Simulation summary

| Crystal | Space group | Method | Remark | Result |
|---|---|---|---|---|
| Fe₄Mn | No. 139 | MEAM (force field) | doubtful: it relaxed to a cell whose proportions differ from the given one's by over 8% | shear modulus (Hill average) 41.41 GPa; Young's modulus (Hill average) 114.6 GPa; elastic constant C11 252.2 GPa; elastic constant C12 92.66 GPa; elastic constant C13 149.1 GPa; elastic constant C33 192.1 GPa |
| low cristobalite (silica) | - | revPBE | doubtful: it includes the strain energy of another functional's geometry | energy relative to the Ima2 structure -12.48 meV/atom |